1. alpha-quartz SiO2 (space group P3221), N on O's site next to S on O's site, charge +1, atom: N with 1 S at 1.74 Å and 2 Si at 1.76 to 1.77 Å, part of the defect: PBEsol ΔSCF on r²SCAN geometries (remark: such values missed their lab check; less sure, as charge may have moved towards the hole) core-level N 1s binding-energy shift (relative to N on O's site at charge -1) 5.63 eV
2. β-Si3N4(0001) with 6.0 NH2 and 6.0 NH per nm², N atom (in C6H19HfN4; bonded to 2 H and N; accepting an H bond from N) of the adsorbed product of the step N-Hf(NEtMe)3* + N2H4 → N-Hf(NEtMe)2(NHNH2)* + HNEtMe (earlier: Hf(NEtMe)4 binds at N-H and loses NEtMe as HNEtMe), coverage 0.67 per nm²: PBEsol ΔSCF on r²SCAN+rVV10 geometries (remark: not checked against measurements; the product may have lower forms) core-level N 1s binding-energy shift (relative to N bonded to 2 H and N in gaseous N2H4) -2.15 eV